Calculated properties

Within PBE+D3(BJ), WMoSe2Te2 (P3m1) (+2.25% shear strain between [11-20] and [0001]) is found to have an average nearest-neighbor distance of 2.598 angstrom, a d_min(Se–first shell) of 2.536 angstrom and a longest Se–neighbour distance in the first coordination sphere of 2.549 angstrom.